Computed values

Calculations on Cr_Zr in monoclinic O2Zr (space group P21/c, no. 14) (charge 0, spin 1, about C1 symmetry, nucleus: Zr with 7 O at 2.04 to 2.28 Å, 3.1 Å from the atom with the most spin) with hybrid DFT (HSE06) (remark: hardly checked against measurements for such a metal; the isotropic part is numerically unsure by about 3 MHz; the isotropic part lacks core polarization) yield a smallest-magnitude principal value of the ⁹¹Zr hyperfine tensor of -8.50 MHz, an intermediate-magnitude principal value of the ⁹¹Zr hyperfine tensor of -9.17 MHz and a ⁹¹Zr hyperfine interaction tensor eigenvalue of greatest magnitude of -11.4 MHz.